First-principles data

DFT-r2SCAN gives Ti_Si with additional H near the interface of HfO2/SiO2 on strained Si0.75Ge0.25(001) (strained to Si) (3.2 Å into the Si0.75Ge0.25 from interface 1, the upper (001) face of Si0.75Ge0.25 against SiO2) (remark: one site in one model; the passivant doesn't stay bonded at the defect; includes a wider rearrangement of the stack; not checked against measurements) a binding energy (positive if bound) relative to interstitial H 6.6 Å into the Si0.75Ge0.25 (Fermi level at the VBM of Si0.75Ge0.25) of 1.23 eV.